amorphous Sb25Te75 | r2SCAN+D3 (remark: a learned potential made the glass) | formation energy per atom 0.029 eV per atom
Ta0.54Ba0.31Zr0.15O1.96 glass | DFT (r2SCAN) (remark: a learned potential made the glass) | total dielectric constant (electronic + ionic) 16.861